At the r²SCAN level, Ag₇Cu₃ intermetallic in C2/m (at 8 GPa) shows a DOS near EF (about ±0.2 eV) of 0.246 states/eV per atom.

At the OFR2 level, TiPd2Ag4 in C2/m (+1% uniaxial strain along [010], other dimensions held) shows a DOS near EF (about ±0.2 eV) of 0.476 states/eV per atom.

According to OFR2, YPd6Sb in P4/mmm (+1.2% uniaxial strain along [001]) has a DOS near EF (about ±0.2 eV) of 0.419 states/eV per atom.

At the GGA-PBEsol level, YCo₂Si₂ (yttrium cobalt silicide) in I4/mmm (at 10 GPa) shows a DOS near EF (about ±0.2 eV) of 0.521 states/eV per atom.